First-principles data

Task: estimate the r2SCAN shifted to the HSE06 gap result for PdSe (space group P4₂/mbc).
Answer: refractive index at 589 nm (across c) 4.90 and refractive index at 589 nm (along c) 4.61